First-principles data

According to MS0, a Cd-for-Ga substitution (Cd_Ga) (next to 6 Mg and 3 Sc) in GaScMg (P31m) (site fraction 1/9) (remark: doubtful: it includes the strain energy of another functional's geometry) has a substitution energy of 0.42 eV.

According to TM, a Te-for-I substitution (Te_I) (next to 1 Li and 2 Sc) in ScLiI4 (C2/m) (site fraction 1/24) (remark: doubtful: it includes the strain energy of another functional's geometry) has a substitution energy of 1.87 eV.

At the DFT-r2SCAN level, a Te-for-P substitution (Te_P) in FeRuCaP2 (I-4m2) (site fraction 1/10) shows a substitution energy of 2.12 eV.

According to MS-B86bl, an In-for-Sr substitution (In_Sr) in tetragonal strontium titanium oxide (site fraction 1/8) (remark: doubtful: it includes the strain energy of another functional's geometry) has a substitution energy of 6.24 eV.

According to r2SCAN+rVV10, a Ge-for-Si substitution (Ge_Si) in X1-lutetium orthosilicate (site fraction 1/4) has a substitution energy of 3.75 eV.

At the DFT-HSE06 level, an Au-for-Rh substitution (Au_Rh) in RhNbAs2 (Pnma) (site fraction 1/8) shows a substitution energy of 1.65 eV.

According to SevenNet-0 (machine-learned potential), a N-for-C substitution (N_C) in Sc6Mg2C (Fm-3m) (site fraction 1/4) has a substitution energy of -2.33 eV.

At the DFT-PBEsol level, a Ni-for-Pd substitution (Ni_Pd) in PdRhY2 (P4/mmm) (site fraction 1/8) shows a substitution energy of 1.10 eV.

At the MACE-MPA-0 (machine-learned potential) level, a Pd-for-Au substitution (Pd_Au) (next to 2 Al, 7 Au and 1 Sr) in Al2Au10Sr (P-1) (site fraction 1/20) shows a substitution energy of -0.36 eV.

According to DFT-HSE06, a Fe-for-Zr substitution (Fe_Zr) in zirconium triselenide (P2_1/m) (site fraction 1/8) (remark: doubtful: it includes the strain energy of another functional's geometry) has a substitution energy of 4.80 eV.

At the rVV10 level, a Cl-for-Se substitution (Cl_Se) (site 2 of 4) in TaHf2TiSe8 (P2/m) (site fraction 1/16) (remark: doubtful: a reported test of magnetic order or of stability may not show what is said of it) shows a substitution energy of -0.73 eV.

At the DFT-HSE06 level, a Ge-for-Si substitution (Ge_Si) in vanadium disilicide (I4/mmm) (site fraction 1/18) shows a substitution energy of 0.63 eV.

At the vdW-DF2 level, Cd substituting for Cu in CuF3 (R-3c) (1 in 8) shows a substitution energy of -0.89 eV.

At the DFT-HSE06 level, a Zn-for-In substitution (Zn_In) (11-fold site) in In3Pt2 (P-3m1) (site fraction 1/18) shows a substitution energy of 0.23 eV.

At the DFT-PBEsol level, a Mn-for-Ru substitution (Mn_Ru) in Ru4YLa (F-43m) (site fraction 1/16) shows a substitution energy of -0.08 eV.

According to rVV10, a N-for-S substitution (N_S) in MoSTe (Pnma) (site fraction 1/8) has a substitution energy of 1.49 eV.